Compound, Space group, Case, Theory, Remark, Defect formation energy [eV]
Sr2MgZnBi4, "C2, #5", "neutral point defect Zn_Mg, pure-element reservoirs, 32-atom supercell", r2SCAN+rVV10, -, 0.88
SrAg6Zn6, "C2/m, #12", "neutral point defect Va_Ag (site 1 of 3), pure-element reservoirs, 26-atom supercell", DFT-r2SCAN, -, 0.77
BaAuIn2Si, "I4mm, #107", "neutral point defect Va_Ba, pure-element reservoirs, 25-atom supercell", DFT-r2SCAN, doubtful, 3.48
SrCaSSe, "R3m, #160", "neutral point defect S_Se, pure-element reservoirs, 28-atom supercell", r2SCAN+D4, -, -0.34
Mg4CdTe5, "R3m, #160", "neutral point defect Va_Te (site 2 of 5), pure-element reservoirs, 30-atom supercell", PET-MAD-S 1.6 (machine-learned potential), -, 4.39
CdAl2SnO6, "R3, #146", "neutral point defect Va_Cd, pure-element reservoirs, 40-atom supercell", DFT-HSE06, doubtful: it includes the strain energy of another functional's geometry, 6.35
MgCu6Al, "P-6m2, #187", "neutral point defect Mg_Cu (site 2 of 2), pure-element reservoirs, 24-atom supercell", MACE-MPA-0 (machine-learned potential), -, 0.36
LaPdGaN, P4/nmm, "neutral Ga vacancy, 32-atom cell, from the pure elements", DFT-r2SCAN, -, 2.02
TiRuCoGe, F-43m, "neutral Ru vacancy, 32-atom cell, from the pure elements", BEEF-vdW, doubtful: it includes the strain energy of another functional's geometry, 0.56
Mg2Sc3Hf, "P4/mmm, #123", "neutral point defect Sc_i, pure-element reservoirs, 24-atom supercell", DFT-HSE06, doubtful: it includes the strain energy of another functional's geometry, 3.35
CaLaNi4Ge2, "P-6m2, #187", "neutral point defect Ca_La, pure-element reservoirs, 32-atom supercell", DFT-PBEsol, -, 0.37
TiHg2Cd, "P4/mmm, #123", "neutral point defect Va_Hg, pure-element reservoirs, 32-atom supercell", DFT-PBEsol, -, 1.39